DFT results

| Compound | Space group | Case | Theory | Remark | Result |
|---|---|---|---|---|---|
| InAg2BS4 | I-4, no. 82 | (100)-oriented surface, thickness t = 11.1 Å | r2SCAN+D4 | - | surface energy 0.8 J/m2 |
| Sb3Se4 | R-3m, no. 166 | atomically thin sheet, 2L | MS0 | - | work function 4.6 eV |
| Mn2Ti3Hf | P4/mmm, no. 123 | - | HISS | - | density of states within about 0.4 eV of the Fermi level 0.574 states/eV per atom |
| ScYN2 | R-3m, no. 166 | neutral N vacancy (V_N), vs. pure elements, 28 atoms/cell | HSE06 | doubtful: it includes the strain energy of another functional's geometry | formation energy 3.7 eV |
| platinum sesquisulfide | R-3m, no. 166 | Rh replacing Pt (Rh_Pt) (3-fold site), 1 out of 12 | r2SCAN+rVV10+SOC | - | density of states within about 0.4 eV of the Fermi level 0.235 states/eV per atom |
| Hf2Te3 | P2_1/m, no. 11 | - | r2SCAN | doubtful | density of states within about 0.2 eV of the Fermi level 0.242 states/eV per atom |
| Mo2SSe2Te | Cm, no. 8 | - | HSE06+D3 | - | mean spacing of the layers 6.704 Å |
| MoW6Ta | Cmmm, no. 65 | Pb replacing Mo (Pb_Mo), 1 out of 4 | r2SCAN+rVV10 | - | density of states within about 0.4 eV of the Fermi level 0.423 states/eV per atom |